formula, space group, case, theory, remark, result
D022 TaPd3, I4/mmm, -, r²SCAN + SOC + Boltzmann transport, the same calculation in r2SCAN missed its lab check, "ρ_ph along the a axis at 373 K 11.9 μΩ·cm; electrical resistivity due to phonon scattering at 373 K, current along c 17.2 μΩ·cm; orientationally averaged phonon-limited resistivity at 373 K 13.2 μΩ·cm"
Mo(110)/a-SiO2/Mo(110) MIM structure with 1.8 added oxygen atoms per nm², -, O atom (bonded to 2 Si at 1.64 to 1.70 Å with an angle of 102°; 3.6 Å from the defect's centre; 3.2 Å into the amorphous SiO2 from the electrode's outer plane) at Cl on O's site (2.0 Å into the amorphous SiO2 from the electrode's outer plane) in a stack, r²SCAN ΔSCF, "atoms' shifts narrowly missed their lab check; one small model of the interface; the stack has a lower, rebuilt form; includes a wider rearrangement of the stack; atoms move off their sites; the oxide's binding energies are probably too high", "O 1s CEBE (zero at E_F, scale calibrated to one measured line) 530.94 eV"
AlTi2C, "P63/mmc, No. 194", O trapped at a vacancy of Al, RPBE on rescaled r²SCAN geometries, not checked against measurements, log₁₀ c_v for 50% O trapping at 100 °C (c_v in vacancies per host atom) -8.7; log₁₀ c_v for 50% O trapping at 400 °C (c_v in vacancies per host atom) -5.2; log₁₀ c_v for 50% O trapping at 800 °C (c_v in vacancies per host atom) -3.6
unsupported (001) nanosheet comprising 6 cationic layers of orthorhombic Pca21-HfO2, -, "polar axis c, 1×2 cell, with 2 × (OH⁻ added on the positive face and H⁺ added on the negative face), doped with 2 Al for Hf and 1 O vacancy per 52 Å² cell, dopants in the middle layers", r²SCAN+rVV10, not checked against measurements; the doped film is only metastable, ⟨ECoN⟩ of Al 4.4; mean Al–ligand bond length 1.820 Å; ⟨q_Bader⟩ of Al 2.50 e; closest Al···Al contact distance 3.19 Å; shortest Al–V_O distance 3.41 Å; mean change of the bond vectors well away from the dopants 0.15 Å
Ru_2 on monolayer h-BN, -, "lowest form found, unreacted with the surface", r²SCAN+rVV10, this method missed its lab check, "per-atom dissociation energy of the supported cluster into isolated adatoms 1.08 eV; detachment energy of one atom to an isolated adatom 2.17 eV; E_f/atom, referenced to the bulk metal 4.70 eV; mean adsorption energy per atom relative to free atoms (positive = exothermic) 1.97 eV"
one Fe atom on free-standing monolayer 1H-WSe2 with two neighbouring empty Se columns, -, "where it lands, in a periodic sheet of 77 atoms", HSE06+rVV10 on r²SCAN+rVV10 geometries, -, E_HOMO vs. vacuum level on the side with the atom -5.25 eV; ε_LUMO relative to E_vac on the atom's side -4.35 eV
Ruddlesden-Popper-type Sr3Ti2O7, -, "(001) film clamped to the lattice of SrRuO3, space group I4/mmm, the ideal Ruddlesden-Popper cell's axes a ≤ b", GGA-PBEsol, not checked against measurements, cell parameter a 3.900 Å; length of lattice vector b 3.900 Å; c-axis lattice constant 20.175 Å; V_f.u. 153.44 Å^3; average bond angle at the anions bridging octahedra 178.5 deg
"wz-Al0.67Sc0.33N:Mg,Ti with 8.33% Mg and 8.33% Ti as percentages of all cation sites", -, "stress-free, one quasi-random Al24Sc16Ti4Mg4N48 cell, single domain", r²SCAN, "the same calculation in r2SCAN+rVV10 missed its lab check; uncertain, as one strain is very soft; functionals disagree widely", 33 component of the piezoelectric strain tensor d 47.1 pm/V